Computed values

transition-state theory on ωB97M-V//r2SCAN+rVV10 run on a-SiO₂ slab with 4.1 surface OH per nm², (ethylcyclopentadienyl)(pyrrolyl)ruthenium adsorbed on a full inhibitor layer of bis(dimethylamino)dimethylsilane (bound by SiMe2(NMe2)2 + H* → SiC4H12N* + C2H7N; 2.1 per nm²), surface cell area 1.45 nm² (remark: not checked against measurements; one patch of a glass that a learned potential made; the slab has a lower form; with estimated vibrations) finished: Arrhenius activation energy for molecular desorption (250 °C) = 0.71 eV, log10 of the rate coefficient for molecular desorption in s⁻¹ at 150 °C = 9.5, log10 of the rate coefficient for molecular desorption in s⁻¹ at 250 °C = 11.2, log10 of the rate coefficient for molecular desorption in s⁻¹ at 350 °C = 12.2
transition-state theory on r2SCAN+rVV10 run on amorphous Si₃N₄ with 4.3×10¹⁴ cm⁻² NH₂ and 4.3×10¹⁴ cm⁻² NH, dichlorobis(cyclopentadienyl)hafnium adsorbed on a full inhibitor layer of acetic acid (bound by AcOH + NH2* → C2H3O2* + NH3; 4.3 per nm²), surface cell area 1.16 nm² (remark: not checked against measurements; one patch of a glass that a learned potential made; the slab has a lower form; with estimated vibrations) finished: Arrhenius activation energy for molecular desorption (250 °C) = 0.81 eV, log10 of the pre-exponential for desorption of the adsorbed molecule without reaction, in s⁻¹, at 250 °C = 17.6, log10 of the rate coefficient for molecular desorption in s⁻¹ at 150 °C = 8.0, log10 of the rate coefficient for molecular desorption in s⁻¹ at 250 °C = 9.9, log10 of the rate coefficient for molecular desorption in s⁻¹ at 350 °C = 11.1
transition-state theory on optB88-vdW//r2SCAN+rVV10 run on clean (0001) facet of Ru, (2,4-dimethylpentadienyl)(ethylcyclopentadienyl)ruthenium adsorbed, surface cell area 1.01 nm² (remark: not checked against measurements; crowded by its periodic images; the adsorbed molecule has a nearly broken bond) finished: Arrhenius activation energy for molecular desorption (250 °C) = 2.69 eV, log10 of the rate coefficient for molecular desorption in s⁻¹ at 150 °C = -12.7, log10 of the rate coefficient for molecular desorption in s⁻¹ at 250 °C = -6.5, log10 of the rate coefficient for molecular desorption in s⁻¹ at 350 °C = -2.3, log10 of the rate coefficient for molecular desorption in s⁻¹ at 450 °C = 0.6
transition-state theory on r2SCAN+rVV10 run on clean (0001) facet of Co, (dimethylamino)trimethylsilane adsorbed, surface cell area 0.84 nm² finished: Arrhenius activation energy for molecular desorption (250 °C) = 1.01 eV, log10 of the pre-exponential for desorption of the adsorbed molecule without reaction, in s⁻¹, at 250 °C = 18.4, log10 of the rate coefficient for molecular desorption in s⁻¹ at 150 °C = 6.3, log10 of the rate coefficient for molecular desorption in s⁻¹ at 250 °C = 8.7, log10 of the rate coefficient for molecular desorption in s⁻¹ at 350 °C = 10.2, log10 of the rate coefficient for molecular desorption in s⁻¹ at 450 °C = 11.3
transition-state theory on optB88-vdW//r2SCAN+rVV10 run on clean (100) surface of TiN, Mo(C6H6)2 adsorbed on a full inhibitor layer of bis(dimethylamino)dimethylsilane (bound by SiMe2(NMe2)2 → SiC4H12N* + C2H6N*; 1.1 per nm²), surface cell area 1.78 nm² (remark: not checked against measurements; a structure isn't fully relaxed; its electronic state is in doubt; with estimated vibrations) finished: Arrhenius activation energy for molecular desorption (250 °C) = 0.72 eV, log10 of the rate coefficient for molecular desorption in s⁻¹ at 150 °C = 7.8, log10 of the rate coefficient for molecular desorption in s⁻¹ at 250 °C = 9.5, log10 of the rate coefficient for molecular desorption in s⁻¹ at 350 °C = 10.6
transition-state theory on ωB97M-V//r2SCAN+rVV10 run on a-Al₂O₃ slab with 7.2 surface OH per nm², Mo(CO)6 adsorbed on a full inhibitor layer of isopropanol (bound by iPrOH + OH* → C3H7O* + H2O; 3.6 per nm²), less one molecule per cell,, surface cell area 1.11 nm² (remark: not checked against measurements; one patch of a glass that a learned potential made; the slab has a lower form; with estimated vibrations) finished: Arrhenius activation energy for molecular desorption (250 °C) = 0.66 eV, log10 of the rate coefficient for molecular desorption in s⁻¹ at 150 °C = 8.5, log10 of the rate coefficient for molecular desorption in s⁻¹ at 250 °C = 10.1, log10 of the rate coefficient for molecular desorption in s⁻¹ at 350 °C = 11.1
transition-state theory on r2SCAN+rVV10 run on clean (110) facet of Mo, butanoic acid adsorbed, surface cell area 1.12 nm² finished: Arrhenius activation energy for molecular desorption (250 °C) = 2.03 eV, log10 of the pre-exponential for desorption of the adsorbed molecule without reaction, in s⁻¹, at 250 °C = 18.5, log10 of the rate coefficient for molecular desorption in s⁻¹ at 150 °C = -5.8, log10 of the rate coefficient for molecular desorption in s⁻¹ at 250 °C = -1.1, log10 of the rate coefficient for molecular desorption in s⁻¹ at 350 °C = 2.0, log10 of the rate coefficient for molecular desorption in s⁻¹ at 450 °C = 4.2
transition-state theory on r2SCAN+rVV10 run on clean (110) facet of W, MoCl5 adsorbed on a full inhibitor layer of hexanethiol (bound by HexSH → C6H13S* + ½ H2; 6.1 per nm²), less one molecule per cell,, surface cell area 1.48 nm² (remark: not checked against measurements; each molecule is taken to wait as the bound ion; it binds more strongly between the inhibitors; the adsorbed precursor is ionized, so this holds only at about one per cell; the reference layer relaxed to a lower form; with estimated vibrations) finished: Arrhenius activation energy for molecular desorption (400 °C) = 1.67 eV, log10 of the pre-exponential for desorption of the adsorbed molecule without reaction, in s⁻¹, at 400 °C = 16.8, log10 of the rate coefficient for molecular desorption in s⁻¹ at 250 °C = 0.8, log10 of the rate coefficient for molecular desorption in s⁻¹ at 400 °C = 4.4, log10 of the rate coefficient for molecular desorption in s⁻¹ at 550 °C = 6.6
transition-state theory on rev-vdW-DF2//r2SCAN+rVV10 run on clean (111) facet of Cu, (dimethylamino)dimethyl(octyl)silane adsorbed, surface cell area 1.48 nm² (remark: this method missed its lab check on desorption; crowded by its periodic images) finished: Arrhenius activation energy for molecular desorption (250 °C) = 1.35 eV, log10 of the rate coefficient for molecular desorption in s⁻¹ at 150 °C = 4.5, log10 of the rate coefficient for molecular desorption in s⁻¹ at 250 °C = 7.6, log10 of the rate coefficient for molecular desorption in s⁻¹ at 350 °C = 9.7, log10 of the rate coefficient for molecular desorption in s⁻¹ at 450 °C = 11.2
transition-state theory on r2SCAN+rVV10 run on a-HfO₂ slab with 6.7 surface OH per nm², methoxo(methyl)bis(methylcyclopentadienyl)hafnium adsorbed on a full inhibitor layer of bis(dimethylamino)dimethylsilane (bound by SiMe2(NMe2)2 + H* → SiC4H12N* + C2H7N; 1.7 per nm²), less one molecule per cell,, surface cell area 1.19 nm² (remark: not checked against measurements; one patch of a glass that a learned potential made; with estimated vibrations) finished: Arrhenius activation energy for molecular desorption (250 °C) = 1.28 eV, log10 of the pre-exponential for desorption of the adsorbed molecule without reaction, in s⁻¹, at 250 °C = 18.8, log10 of the rate coefficient for molecular desorption in s⁻¹ at 150 °C = 3.4, log10 of the rate coefficient for molecular desorption in s⁻¹ at 250 °C = 6.4, log10 of the rate coefficient for molecular desorption in s⁻¹ at 350 °C = 8.3
transition-state theory on rev-vdW-DF2//r2SCAN+rVV10 run on hydroxylated monoclinic ZrO2(-111), with 4.5 bridging OH per nm², MoCl5 adsorbed on a full inhibitor layer of aniline (bound by aniline + OH* → C6H6N* + H2O; 2.3 per nm²), less one molecule per cell,, 1.33 nm² cell (remark: not checked against measurements; with estimated vibrations) finished: Arrhenius activation energy for molecular desorption (400 °C) = 1.93 eV, log10 of the rate coefficient for molecular desorption in s⁻¹ at 250 °C = -0.8, log10 of the rate coefficient for molecular desorption in s⁻¹ at 400 °C = 3.3, log10 of the rate coefficient for molecular desorption in s⁻¹ at 550 °C = 5.9
transition-state theory on optB88-vdW//r2SCAN+rVV10 run on Cu₂O(100) with a bridging OH density of 5.6 nm⁻², as a model of the native oxide on Cu, (1-ethyl-1,4-cyclohexadiene)(ethylbenzene)ruthenium adsorbed, surface cell area 1.43 nm² (remark: not checked against measurements; crowded by its periodic images) finished: Arrhenius activation energy for molecular desorption (250 °C) = 1.13 eV, log10 of the rate coefficient for molecular desorption in s⁻¹ at 150 °C = 5.2, log10 of the rate coefficient for molecular desorption in s⁻¹ at 250 °C = 7.8, log10 of the rate coefficient for molecular desorption in s⁻¹ at 350 °C = 9.5, log10 of the rate coefficient for molecular desorption in s⁻¹ at 450 °C = 10.7
transition-state theory on rev-vdW-DF2//r2SCAN+rVV10 run on amorphous Ta2O5 with 4.7 OH per nm², Hf(NO3)4 adsorbed, 1.27 nm² cell (remark: not checked against measurements; one patch of a glass that a learned potential made; the slab has a lower form) finished: Arrhenius activation energy for molecular desorption (250 °C) = 1.91 eV, log10 of the rate coefficient for molecular desorption in s⁻¹ at 150 °C = -2.4, log10 of the rate coefficient for molecular desorption in s⁻¹ at 250 °C = 2.0, log10 of the rate coefficient for molecular desorption in s⁻¹ at 350 °C = 5.0, log10 of the rate coefficient for molecular desorption in s⁻¹ at 450 °C = 7.1
transition-state theory on rev-vdW-DF2//r2SCAN+rVV10 run on NH₂/NH₃-terminated AlN(0001), with NH₂ on 3/4 and NH₃ on 1/4 of the topmost Al atoms, MoCl5 adsorbed, surface cell area 1.00 nm² (remark: not checked against measurements; includes a surface proton's move; the polar slab has an unscreened field) finished: Arrhenius activation energy for molecular desorption (250 °C) = 0.99 eV, log10 of the rate coefficient for molecular desorption in s⁻¹ at 150 °C = 7.8, log10 of the rate coefficient for molecular desorption in s⁻¹ at 250 °C = 10.0, log10 of the rate coefficient for molecular desorption in s⁻¹ at 350 °C = 11.5, log10 of the rate coefficient for molecular desorption in s⁻¹ at 450 °C = 12.6
transition-state theory on r2SCAN+rVV10 run on clean C54-TiSi₂(001) surface, tetrakis(dimethylamido)hafnium adsorbed on a full inhibitor layer of acetic acid (bound by AcOH → C2H3O2* + H*; 3.2 per nm²), surface cell area 1.57 nm² (remark: not checked against measurements; the slab has a lower form; with estimated vibrations) finished: Arrhenius activation energy for molecular desorption (250 °C) = 0.80 eV, log10 of the pre-exponential for desorption of the adsorbed molecule without reaction, in s⁻¹, at 250 °C = 19.1, log10 of the rate coefficient for molecular desorption in s⁻¹ at 150 °C = 9.5, log10 of the rate coefficient for molecular desorption in s⁻¹ at 250 °C = 11.4, log10 of the rate coefficient for molecular desorption in s⁻¹ at 350 °C = 12.6